At the HSE06 level, Pr2Mn3Sb4S12 (space group P-1) (remark: 4f levels left out) shows a calculated band gap of 1.77 eV. According to HSE06, MoO6RbTa (space group #74) has a calculated band gap of 3.46 eV. At the r2SCAN level, HfRh4Zn3 (space group P4/mmm) shows a calculated band gap of 0.00 eV. At the HSE06 level, C4H24B2MgN4 (space group #18) shows a calculated band gap of 7.60 eV. According to HSE06, C15H9I2N (space group #2) has a calculated band gap of 3.54 eV. At the r2SCAN level, Cl2Li4O (space group #139) shows a calculated band gap of 5.91 eV. At the HSE06 level, AlLiRb2Sb2 (space group #72) shows a calculated band gap of 1.78 eV. At the HSE06 level, Be2F8KMo (space group #148) shows a calculated band gap of 4.60 eV. According to r2SCAN, Ca6PS4 (space group Cmcm) has a calculated band gap of 0.00 eV. According to HSE06, LaTe6Y4 (space group #63) has a calculated band gap of 0.00 eV. According to r2SCAN, CaIn5Rh2 (space group #71) has a calculated band gap of 0.00 eV. At the HSE06 level, C13H15ClN2O6 (space group #4) shows a calculated band gap of 2.97 eV. At the GW (G₀W₀@r2SCAN) level, potassium orthogermanate (K4GeO4) (space group #2) shows a calculated band gap of 5.67 eV. At the HSE06 level, C34H32N2S2 (space group #2) shows a calculated band gap of 2.44 eV. According to r2SCAN+rVV10, SrPuCl6 (space group R-3) has a calculated band gap of 1.15 eV. According to HSE06, F12Li3Na3Sc2 (space group #230) has a calculated band gap of 9.41 eV.